Formula	Symmetry	System	Functional	Remark	Result
monoclinic ZrO2	P21/c	Ru on Zr's site, net spin 2 μB at charge 0 and 1 μB at charge -1	r2SCAN meta-GGA	the host also self-traps holes; such barriers missed their lab check, and real ones can be far lower	Eb (Marcus), hole capture, q = -1 0.76 eV
clean (0001) facet of Co	-	reaction butanal → C4H7O* + H* (by C-H scission), cell footprint 0.84 nm², gas pressure set to 10 Pa	transition-state theory on r2SCAN+rVV10	this method missed its lab check on sticking probabilities	Ea(from adsorbed state, 250 °C) in the Arrhenius rate law 0.11 eV; log10 of the attempt frequency for reaction from the adsorbed state in s⁻¹ at 250 °C 13.0; log10 k_fwd (k_fwd in s⁻¹, adsorbed reactant) at 250 °C 11.8; base-10 logarithm of the reverse rate coefficient in s⁻¹ at 250 °C 8.3; lg of the reactive collision probability at the surface at 250 °C 0.0
sphalerite-type AlN with Zn and Zr occupying 25% and 25% of the cation sublattice, respectively	-	no applied stress, one SQS realization with cell contents Al24Zn12Zr12N48	r2SCAN+rVV10	not checked against measurements	E − Ewz 61.9 meV per formula unit
anatase-structured TiO2	-	(101)-oriented film under -0.5% biaxial strain, space group C2/m, axes of the ideal anatase cell, single domain, 0 K, constant strain	DFT-LDA	the same calculation in r2SCAN+rVV10 missed its lab check	average static dielectric constant 43.7; out-of-plane static κ 52.3; εs along a 55.1; zero-frequency dielectric constant for E ∥ b 49.0; εc(0) 27.0
BCl3 adsorption complex on clean Ti(0001)	-	coverage 0.84 per nm², reacted: split into B (on Ti) and 3 × Cl (on Ti), 3 B-Cl bonds opened	rev-vdW-DF2	the same calculation in r2SCAN+rVV10 missed its lab check; the program warned about an electronic state; other products may be lower	reaction energy for chemisorption from the gas, with reaction at the surface (negative = exothermic) -7.83 eV
tetragonal Al3Os2	I4/mmm	single-crystalline, specularity parameter p = 0, average over crystal orientations	r2SCAN + a Boltzmann size-effect model	not checked against measurements; its bulk resistivity comes from a calculation that missed its lab check	electrical resistivity at T = 295 K for a square cross-section interconnect line with 5 nm width 67.4 uOhm cm; electrical resistivity at T = 295 K for a square cross-section interconnect line with 10 nm width 43.7 uOhm cm; electrical resistivity at T = 295 K for a square cross-section interconnect line with 20 nm width 31.7 uOhm cm; electrical resistivity at T = 295 K for a square cross-section interconnect line with 50 nm width 24.7 uOhm cm
amorphous Si40C44H60 (SiC:H, [H] = 42 at.%)	-	reaction Si-Si + HF → Si-F + H-Si of one molecule with one Si-Si bond, at one 2.4 Å bond selected for low transition-state energy, attacked Si coordinated by 3 C and 1 Si, leaving Si by 3 C and 1 Si, its other bonds at 96°, 101° and 118° to the breaking bond	r2SCAN+rVV10	the glass is a bond-switching model; other bonds change too	zero-point energy correction to the transition-state energy relative to the free gas and the empty glass -0.05 eV
the gas-phase reaction Ru(acac)2(cod) + H2 → RuH(acac)(cod) + Hacac	-	acac: acetylacetonato, cod: 1,5-cyclooctadiene	ωB97M(2)//ωB97M-V	not checked against measurements; oxidative addition wasn't searched	ΔH^‡ at 298 K for one step, referenced to isolated reactants 98.0 kJ/mol
gaseous Mo(C2Me2)(CO)4	-	name: (2-butyne)tetracarbonylmolybdenum	ωB97M-V//ωB97X-D3(BJ)	-	C 2p character of the excess-electron orbital in the relaxed anion 37 %; Mo 4d character of the excess-electron orbital in the relaxed anion 35 %; O 2p character of the excess-electron orbital in the relaxed anion 15 %; C 2s character of the excess-electron orbital in the relaxed anion 5 %; contribution from outside the free atoms' occupied shells to the extra electron's orbital in the optimised anion 5 %; RMS radius of the excess-electron orbital in the relaxed anion 2.2 angstrom
the gas-phase dissociative ionization e⁻ + SnF4(SMe2) → SnF4 + Me2S⁺ + 2 e⁻	-	-	PBE0-D3(BJ)//ωB97X-D3(BJ)	not checked against measurements	0 K thermochemical limit for the reaction 9.46 eV
monoclinic HfO2	-	Hf_i defect, charge +3, spin 1/2, about C1 symmetry, nucleus: O with 4 Hf at 2.04 to 2.22 Å, 2.04 Å from the atom with the most spin	r2SCAN on HSE06 geometries	in a test radical the isotropic part was over 25% off the all-electron value	¹⁷O isotropic hyperfine coupling constant -2.73 MHz; uniaxial hyperfine constant b of the oxygen-17 nucleus (A∥ = a + 2b) -3.83 MHz
cubic Rh	Fm-3m	randomly placed interstitial O atoms, concentration of 12.0 per 100 host sites	r2SCAN on PBEsol geometries	-	estimated relative weight of Rh states in the Fermi-level PDOS 99 %; estimated relative weight of O states in the Fermi-level PDOS 1 %
orthorhombic NiSi	Pnma	free-standing 0.84 nm thick (001) film, 12 atomic planes, both sides ending in Si 0.59 Å above the adjacent Ni plane as cut, ordered N overlayer adsorbed on the upper side at 5.9 atoms nm⁻², current in the [100] direction at 300 K	RPBE on rescaled r2SCAN geometries	not checked against measurements	width-normalised ballistic conductance for a chemical potential shift of -0.2 eV 3.74 G₀/nm; width-normalised ballistic conductance for a chemical potential shift of -0.1 eV 4.39 G₀/nm; width-normalised ballistic conductance for a chemical potential shift of +0.1 eV 4.32 G₀/nm; width-normalised ballistic conductance for a chemical potential shift of +0.2 eV 4.69 G₀/nm
deprotonation of [Pt(H2O)4]²⁺ in water to give [Pt(OH)(H2O)3]⁺ and H⁺	-	-	r2SCAN-D4/SMD//B3LYP-D4 with 12 explicit outer waters	the same calculation in ωB97M-V/SMD missed its lab check; the method's mean absolute error on like measurements is 2.6 log units	pKa (25 °C) -0.7
[Al(H2O)6]^3+ + H3SiO4^- <=> [Al(H3SiO4)(H2O)5]^2+ + H2O (aqueous)	-	ligand, in any protonation state: silicate	ωB97M-V/SMD//B3LYP-D4 with 12 explicit outer waters	this method missed its lab check; the method's mean absolute error on like measurements is 1.8 log units	log K for binding at 25 °C 5.1; ΔG°_rxn(25 °C) -29.3 kJ/mol
a-Ta2O5 with a surface OH coverage of 4.7 per nm²	-	reaction Ru(tmm)(CO)3 → Ru(tmm)(CO)2* + CO (Ru(tmm)(CO)3 = tricarbonyl(trimethylenemethane)ruthenium) at a full inhibitor layer of trimethoxy(propyl)silane (bound by Si(nPr)(OMe)3 + H* → SiC5H13O2* + CH4O; 1.6 per nm²), less one molecule per cell,, supercell area of 1.27 nm²	r2SCAN+rVV10	an unconfirmed saddle; one patch of a glass that a learned potential made; the slab has a lower form	reacting Ru-O distance at the transition state 2.74 angstrom; reacting Ru-C distance at the transition state 2.73 angstrom